Computed values

compound, space group, method, result
Mg₂Sn₅, Pmmn, r2SCAN meta-GGA, number of 5s electrons per tin atom in filled states 1.7; occupied Sn 5s band center relative to the Fermi level -6.97 eV; number of 5p electrons per tin atom in filled states 2.8; occupied Sn 5p band center relative to the Fermi level -3.07 eV
BiZr2Se6, C2/m, r²SCAN+rVV10, number of 4d electrons per zirconium atom in filled states 2.6; number of 6s electrons per bismuth atom in filled states 1.9; occupied Bi 6s band center relative to the Fermi level -10.29 eV; number of 6p electrons per bismuth atom in filled states 2.3; number of 4p electrons per selenium atom in filled states 4.5; occupied Se 4p band center relative to the Fermi level -2.10 eV
KPuO₂(NO₃)₃, C2/c, r²SCAN+U, number of 2p electrons per nitrogen atom in filled states 1.8; band center ε_2p − E_VBM of occupied N states -7.33 eV; number of 2p electrons per oxygen atom in filled states 4.4; band center ε_2p − E_VBM of occupied O states -2.71 eV
V₃Sb(PO₄)₆, P1, r2SCAN meta-GGA, number of 3p electrons per phosphorus atom in filled states 1.0; band center ε_3p − E_VBM of occupied P states -6.74 eV; number of 2p electrons per oxygen atom in filled states 4.9; band center ε_2p − E_VBM of occupied O states -4.48 eV